First-principles data

Compound, Symmetry, Method, Gain of a spin spiral over the lowest collinear order [meV per magnetic atom], Twist of the spin spiral [° per nm], Angle from collinear of the spiral's nearest spins that turn [°], Share of a twist's cost that competing couplings take away [%]
TiFeRu2, Fm-3m, DFT (r2SCAN), 0.0, 0, 0.00, 45